## tetragonal SrMnNiGe2 (I-4m2, No. 119), (100) slab, 4.1 Å thick layer
GGA-PBEsol results
density of states within about 0.2 eV of the Fermi level: 0.680 states/eV per atom
spin polarisation near the Fermi level: 4.21 %
largest spin moment on one atom: 3.470 μB

## monoclinic CoPd2 (C2/m, No. 12), (001) slab, 11.9 Å thick layer
HISS results
remark: doubtful: the cells may be in different spin or electronic states, so their differences needn't come from the stated change
density of states within about 0.2 eV of the Fermi level: 0.236 states/eV per atom
spin polarisation near the Fermi level: -19.50 %
largest spin moment on one atom: 2.516 μB

## tetragonal Ir2Pt (I4/mmm, No. 139)
optB88-vdW results
density of states within about 0.2 eV of the Fermi level: 1.220 states/eV per atom
mean Fermi velocity: 4.831 10⁵ m/s

## iridium, (0001)-oriented slab, thickness ≈ 13 Å
WC results
density of states within about 0.2 eV of the Fermi level: 1.225 states/eV per atom

## HfTiNbSi6 (Imm2), (110) surface, 9.1 Å film
MS-B86bl results
density of states within about 0.2 eV of the Fermi level: 0.505 states/eV per atom

## monoclinic La2PtSi2 (C2/m, No. 12)
r²SCAN results
density of states within about 0.2 eV of the Fermi level: 0.481 states/eV per atom

## rhombohedral Sc2AsSe (R-3m, No. 166), (11-20) slab, 7.6 Å thick layer
r2SCAN+SOC results
density of states within about 0.2 eV of the Fermi level: 0.605 states/eV per atom

## SrNi2In2, (001)-oriented slab, ≈10-Å-thick layer with the outermost In substituted by Sn, indices in the ordered crystal's lattice basis
HISS+SOC results
remark: doubtful
density of states within about 0.2 eV of the Fermi level: 0.483 states/eV per atom

## mitrofanovite Pt3Te4 (R-3m), (11-20) surface, 6.0 Å film
GGA-PBEsol results
density of states within about 0.2 eV of the Fermi level: 0.539 states/eV per atom

## V2Ru2Ga (Cmcm)
HSE results
density of states within about 0.2 eV of the Fermi level: 0.301 states/eV per atom

## Y5Pd4Ga (P4/mmm), (110) surface, 9.8 Å film
r²SCAN results
density of states within about 0.2 eV of the Fermi level: 0.570 states/eV per atom

## tetragonal Hf4VN4 (I4/m, No. 87), (100) slab, 3.4 Å thick layer
r2SCAN+SOC results
density of states within about 0.2 eV of the Fermi level: 0.362 states/eV per atom
largest spin moment on one atom: 2.294 μB
largest orbital moment on one atom, in size: 0.041 μB

## tetragonal AgCuZn2 (I-4m2, No. 119), (100) slab, 9.3 Å thick layer
r2SCAN+SOC results
remark: doubtful
density of states within about 0.2 eV of the Fermi level: 0.311 states/eV per atom

## tetragonal La2IrRhB2N2 (P-4m2, No. 115), (001) slab, 15.0 Å thick layer
r²SCAN results
density of states within about 0.2 eV of the Fermi level: 0.228 states/eV per atom

## rhombohedral IrRhCoNi (R3m, No. 160)
GGA-PBEsol results
density of states within about 0.2 eV of the Fermi level: 1.373 states/eV per atom
mean Fermi velocity: 2.899 10⁵ m/s
spin polarisation near the Fermi level: -29.12 %
shear modulus (Hill average): 142.0 GPa
Young's modulus (Hill average): 363.7 GPa
elastic constant C11: 515.2 GPa

## Mg8Ag2In (Imm2), (010) surface, 14.2 Å film
HSE results
remark: doubtful
density of states within about 0.2 eV of the Fermi level: 0.375 states/eV per atom

## MoPt3Pd3, (0001)-oriented slab, ≈9-Å-thick layer with the outermost Pd substituted by Ni, indices in the ordered crystal's lattice basis
GGA-PBEsol results
density of states within about 0.2 eV of the Fermi level: 1.173 states/eV per atom

## TiTaSn, (001) film, about 7 Å thick
r²SCAN results
density of states within about 0.2 eV of the Fermi level: 0.713 states/eV per atom

## tetragonal Rh3Pd (P4/mmm, No. 123), (110) slab, 3.8 Å thick layer
HISS results
density of states within about 0.2 eV of the Fermi level: 0.748 states/eV per atom

## tetragonal DyCuSb2 (P4/nmm, No. 129)
r2SCAN+SOC results
density of states within about 0.2 eV of the Fermi level: 0.749 states/eV per atom
largest spin moment on one atom: 4.499 μB
largest orbital moment on one atom, in size: 0.853 μB

## molybdenum monoboride, (100)-oriented slab, thickness ~8 Å, W replacing the outermost Mo atoms
optB86b-vdW results
density of states within about 0.2 eV of the Fermi level: 0.587 states/eV per atom

## tetragonal Mg4YPt2 (P42/mnm, No. 136), (001) slab, 4.4 Å thick layer
vdW-DF results
remark: doubtful
density of states within about 0.2 eV of the Fermi level: 0.704 states/eV per atom

## monoclinic CoPtSe4 (P2/m, No. 10), two-dimensional crystal, 3 layers thick
optPBE-vdW results
density of states within about 0.2 eV of the Fermi level: 0.608 states/eV per atom

## tetragonal ScGeTe (P4/nmm, No. 129), (100) slab, 17.2 Å thick layer
r²SCAN results
density of states within about 0.2 eV of the Fermi level: 0.451 states/eV per atom